Computed values

Yb/Si(111) was studied in r²SCAN with HSE06 band edges, where its electron barrier equals 0.33 eV and its hole barrier equals 0.79 eV. Experimentally, Yb on Si (amorphous) has a Schottky barrier for holes of 0.97 eV (film, hydrogenated a-Si:H, slightly B-doped p-type, approximate value, diode quality factor 1.32).

Within r²SCAN+rVV10, Im-3m W(110) on F-43m SiGe(110) is found to have a shortest distance across of 2.42 Å and an interface dipole of 0.23 eV.

the In₀.₃₇₅Al₀.₃₇₅Ga₀.₂₅P₀.₉₃₇₅Sb₀.₀₆₂₅/Ge heterojunction, pseudomorphic on Ge(110) was studied in HSE06+SOC (remark: this method failed a lab check: barrier for electrons), where its electron barrier from the first layer into the second equals -0.254 eV.

PdCoO₂(0001) [R-3m] deposited on CdAs₂O₆(10-12) [P-31m] was studied in r²SCAN+rVV10, where its shortest distance across equals 1.95 Å and its interface dipole equals -1.02 eV.

a largely disordered AlMg gate electrode on amorphous HfO₂, with 4.5 O/nm² at the interface was studied in DFT (r2SCAN) (remark: a learned potential made the glass), where its work function of the parted electrode equals 3.936 eV.

BeSe(110) [F-43m] deposited on As₂Te₃(201) [C2/m] was studied in r²SCAN+rVV10, where its work of separation equals 0.20 J/m², its shortest distance across equals 2.82 Å and its interface dipole equals 0.24 eV.

TaNi₂/Si(111) was studied in r²SCAN with HSE06 band edges (remark: this method failed its lab check), where its electron barrier equals 0.53 eV and its hole barrier equals 0.58 eV.

P4/nmm LaCuOS(001) on I4/mmm Ca4P2O(001) was studied in r²SCAN+rVV10, where its work of separation equals 1.77 J/m², its shortest distance across equals 2.18 Å and its interface dipole equals 0.98 eV.

Within r²SCAN+rVV10, ZrN(100) [Fm-3m] deposited on TlSbTe₂(10-14) [R-3m] (remark: this method failed a lab check: work of separation) is found to have a work of separation of 1.44 J/m².

B in place of Si at the interface of TiSi(101) on Si(001) (0.84×10¹⁴ per cm²) was studied in DFT (r2SCAN) (remark: an idealized interface; this method failed its lab check), where its segregation energy (from the interior of Si) equals -0.49 eV, its segregation energy (from the interior of TiSi) equals -0.39 eV and its shift of the electron barrier (doped less clean) equals 0.01 eV.

Within r²SCAN+rVV10 with HSE06 band edges, a film of MoO₂(10-1) [P2₁/c] on AlInP₂(100) [P-4m2] [zincblende (110)] (remark: this method failed a lab check: a barrier's change between two metals on one substrate) is found to have an electron barrier of 1.28 eV and a hole barrier of 0.90 eV.

NbRh/diamond(111) was studied in r²SCAN with HSE06 band edges (remark: this method failed its lab check), where its electron barrier equals 4.23 eV and its hole barrier equals 1.07 eV.